Computed values

gas-phase ion-pair formation e⁻ + HfBr(NMe2)3 → HfBr(NMe2)2⁺ + NMe2⁻ + e⁻ | ωB97M-V//ωB97X-D3(BJ) (remark: not checked against measurements) | 0 K thermochemical threshold energy 9.74 eV
gas-phase EI fragmentation SnF₄(PH₃) + e⁻ → [SnF₃(PH₃)]⁺ + F + 2e⁻ | PBE0-D3(BJ)//ωB97X-D3(BJ) (remark: not checked against measurements) | 0 K thermochemical threshold energy 12.20 eV
gas-phase dissociative ionization e⁻ + Pt(CO)2(SMe2) → Pt(CO)(SMe2) + CO⁺ + 2 e⁻ | ωB97M-V//ωB97X-D3(BJ) (remark: not checked against measurements) | 0 K thermochemical threshold energy 15.05 eV
the gas-phase dissociative ionization e⁻ + Hf(NMe2)3(NEtMe) → Hf(NMe2)2(NEtMe) + NMe2⁺ + 2 e⁻ | r2SCAN-D4//ωB97X-D3(BJ) (remark: not checked against measurements; a ground state's spin is unsure; the ion is taken intact, though it has a lower isomer) | 0 K thermochemical threshold energy 12.48 eV
gas-phase dissociative electron attachment e⁻ + SiCl2(NCMe) → SiCl2⁻ + MeCN, NCMe: acetonitrile | B2GP-PLYP-D3(BJ)//ωB97X-D3(BJ) (remark: not checked against measurements) | 0 K thermochemical threshold energy -0.71 eV
dissociative electron capture by gaseous HC₃N to form the NCC⁻ anion and neutral CH, parent molecule: cyanoacetylene | B2GP-PLYP-D3(BJ)//ωB97X-D3(BJ) (remark: not checked against measurements) | 0 K thermochemical threshold energy 6.60 eV
gas-phase dissociative ionization e⁻ + C5Me5 → C10H14 (SMILES C=C1C(C)=C(C)C(C)=C1C) + H⁺ + 2 e⁻, parent molecule: pentamethylcyclopentadienyl radical | ωB97M-V//ωB97X-D3(BJ) (remark: not checked against measurements) | 0 K thermochemical threshold energy 15.67 eV
gas-phase dissociative electron attachment e⁻ + SiH3Et → SiH2Et + H⁻ | r2SCAN-D4//ωB97X-D3(BJ) (remark: not checked against measurements) | 0 K thermochemical threshold energy 3.06 eV
the gas-phase dissociative electron attachment e⁻ + WCl5(OH) → WCl4(OH)⁻ + Cl | r2SCAN-D4//ωB97X-D3(BJ) (remark: not checked against measurements) | 0 K thermochemical threshold energy -0.44 eV
gas-phase reaction e + CH₂F → CH₂ + F⁺ + 2e | PBE0-D3(BJ)//ωB97X-D3(BJ) (remark: not checked against measurements) | 0 K thermochemical threshold energy 22.55 eV
dissociative electron ionisation of an isolated SeH molecule (products: Se, H⁺, 2 e⁻) | B2GP-PLYP-D3(BJ)//ωB97X-D3(BJ) (remark: not checked against measurements) | 0 K thermochemical threshold energy 16.68 eV
gas-phase dissociative electron attachment e⁻ + SiMe3(tBu) → SiMe3 + tBu⁻ | PBE0-D3(BJ)//ωB97X-D3(BJ) (remark: not checked against measurements) | 0 K thermochemical threshold energy 3.52 eV
the gas-phase dissociative electron attachment e⁻ + BCl3(AsH3) → BCl2(AsH3)⁻ + Cl | ωB97M-V//ωB97X-D3(BJ) (remark: not checked against measurements) | 0 K thermochemical threshold energy 3.43 eV
TaCl₃(O₂CH) + Cl⁻ channel of DEA to gaseous TaCl₄(O₂CH) | PBE0-D3(BJ)//ωB97X-D3(BJ) (remark: not checked against measurements) | 0 K thermochemical threshold energy 0.30 eV
the gas-phase dissociative ionization e⁻ + Hf(MeCp)2Me(OMe) → Hf(MeCp)Me(OMe) + MeCp⁺ + 2 e⁻ | PBE0-D3(BJ)//ωB97X-D3(BJ) (remark: not checked against measurements; a ground state's spin is unsure) | 0 K thermochemical threshold energy 11.83 eV
gas-phase ion-pair formation e⁻ + Rh(MeCp)(CO) → Rh(MeCp)⁻ + CO⁺ + e⁻ | B2GP-PLYP-D3(BJ)//ωB97X-D3(BJ) (remark: not checked against measurements; a ground state's spin is unsure) | 0 K thermochemical threshold energy 15.83 eV